{"formula": "scheelite-type ZrGeO4", "case": "Co incorporated on the Zr sublattice (Co_Zr), Co doping level: 25%", "xc": "AM05", "net spin moment of the cell [μB]": 5, "largest spin moment on one atom [μB]": 3.033}
{"formula": "Rb2ZrClBr5", "sg": "I4mm", "case": "Se substituting for Cl, 1 in 4", "xc": "DD-r2SCANH", "net spin moment of the cell [μB]": 1, "largest spin moment on one atom [μB]": 0.518}
{"formula": "CsAuS", "sg": "Cmcm, No. 63", "case": "Sb incorporated on the S sublattice (Sb_S), on 1 of 8 sublattice sites", "xc": "PBEsol+D3", "net spin moment of the cell [μB]": 1, "largest spin moment on one atom [μB]": 0.227}
{"formula": "Cd3ZnS3Te", "sg": "P3m1, No. 156", "case": "Ga incorporated on the Zn sublattice (Ga_Zn), on 1 of 4 sublattice sites", "xc": "GGA-PBEsol", "remark": "doubtful: the moment doesn't fit the electron count, so bands are partly filled on this k-mesh", "net spin moment of the cell [μB]": 0.667, "largest spin moment on one atom [μB]": 0.147}
{"formula": "Cd3ZnS2Te2", "sg": "Pmm2, No. 25", "case": "neutral Te on the Cd site (Te_Cd) (next to 4 S), 32-site supercell", "xc": "r2SCAN+rVV10", "net spin moment of the cell [μB]": 2, "largest spin moment on one atom [μB]": 0.696}
{"formula": "K3YCl6", "sg": "R-3, No. 148", "case": "neutral native Cl interstitial (Cl_i), 30-site supercell", "xc": "r2SCAN+rVV10", "net spin moment of the cell [μB]": 1, "largest spin moment on one atom [μB]": 0.429}
{"formula": "Ca2MnSnSe4", "sg": "P2/m, No. 10", "case": "neutral interstitial O (O_i), 32-site supercell", "xc": "LDA", "net spin moment of the cell [μB]": 20, "largest spin moment on one atom [μB]": 4.710}
{"formula": "Ti4RhCo", "sg": "P4/mmm, No. 123", "case": "neutral Rh vacancy (V_Rh), 24-site supercell", "xc": "r²SCAN", "remark": "doubtful", "net spin moment of the cell [μB]": 1.641}
{"formula": "Ni3In", "sg": "P63/mmc, No. 194", "case": "Rh incorporated on the In sublattice (Rh_In), on 1 of 6 sublattice sites", "xc": "GGA-PBEsol", "remark": "doubtful", "net spin moment of the cell [μB]": 3.243}
{"formula": "Cs2Sr2AsSb", "sg": "P4mm, No. 99", "case": "neutral Cs on the Sr site (Cs_Sr), 24-site supercell", "xc": "TASK", "net spin moment of the cell [μB]": 0.991, "largest spin moment on one atom [μB]": 0.144}
{"formula": "M-YTaO4", "sg": "C2/c, No. 15", "case": "C incorporated on the O sublattice (C_O) (3-fold site), C doping level: 12.5%", "xc": "PBEsol+SOC", "net spin moment of the cell [μB]": 1.998, "largest spin moment on one atom [μB]": 0.669, "largest orbital moment on one atom, in size [μB]": 0.013}
{"formula": "Zr3SnO8", "sg": "P-43m", "case": "Bi substituting for Sn, 1 in 4", "xc": "LMBJ", "net spin moment of the cell [μB]": 1, "largest spin moment on one atom [μB]": 0.175}
{"formula": "MgZn2O3", "sg": "P-3m1", "case": "Ag substituting for Zn (site 2 of 2), 1 in 16", "xc": "r²SCAN", "net spin moment of the cell [μB]": 1, "largest spin moment on one atom [μB]": 0.378}
{"formula": "La2C2N4O", "sg": "C2/c, No. 15", "case": "P incorporated on the O sublattice (P_O), on 1 of 6 sublattice sites", "xc": "vdW-DF-C09", "net spin moment of the cell [μB]": 1, "largest spin moment on one atom [μB]": 0.490}
{"formula": "Pb2AlTaO6", "sg": "R-3, No. 148", "case": "neutral Ta on the Pb site (Ta_Pb), 40-site supercell", "xc": "LDA", "net spin moment of the cell [μB]": 2.943, "largest spin moment on one atom [μB]": 1.216}
{"formula": "B2O3-II", "case": "P incorporated on the O sublattice (P_O) (3-fold site), on 1 of 18 sublattice sites", "xc": "r²SCAN", "remark": "doubtful: the cell isn't fully relaxed", "net spin moment of the cell [μB]": 1, "largest spin moment on one atom [μB]": 0.319}
{"formula": "Nb2MoVS8", "sg": "P-6m2", "case": "P substituting for S (site 2 of 4), 1 in 24", "xc": "r2SCAN+D3(BJ)", "remark": "doubtful", "net spin moment of the cell [μB]": 8.172}
{"formula": "LaH2Cl", "case": "neutral La vacancy (V_La) in a sheet, 72-site supercell", "xc": "HSE12s", "net spin moment of the cell [μB]": 1, "largest spin moment on one atom [μB]": 0.041}
{"formula": "LaO2", "sg": "Immm, No. 71", "case": "Gd incorporated on the La sublattice (Gd_La), on 1 of 10 sublattice sites", "xc": "r²SCAN", "net spin moment of the cell [μB]": 7, "largest spin moment on one atom [μB]": 6.918}
{"formula": "Sc3CoPd2", "sg": "P4/mmm, No. 123", "case": "Fe incorporated on the Co sublattice (Fe_Co), on 1 of 4 sublattice sites", "xc": "r²SCAN", "remark": "doubtful", "net spin moment of the cell [μB]": 3.291, "largest spin moment on one atom [μB]": 1.690}
{"formula": "Mn2GeBr6", "sg": "C2/m, No. 12", "case": "Te incorporated on the Br sublattice (Te_Br) (next to 2 Ge and 1 Mn), on 1 of 24 sublattice sites", "xc": "TASK", "net spin moment of the cell [μB]": 39, "largest spin moment on one atom [μB]": 4.621}
{"formula": "LaTaO4", "sg": "Cmc21", "case": "Pt substituting for Ta, 1 in 4", "xc": "r²SCAN", "net spin moment of the cell [μB]": 1, "largest spin moment on one atom [μB]": 0.321}
{"formula": "MgZn7O8", "sg": "Cm", "case": "neutral Zn vacancy (site 1 of 7), 32-atom cell", "xc": "r2SCAN+rVV10", "net spin moment of the cell [μB]": 1.913, "largest spin moment on one atom [μB]": 0.412}
{"formula": "Sr2B2S5", "sg": "P1, No. 1", "case": "P incorporated on the S sublattice (P_S) (site 5 of 5), on 1 of 20 sublattice sites", "xc": "r2SCAN+D3(BJ)", "net spin moment of the cell [μB]": 1, "largest spin moment on one atom [μB]": 0.256}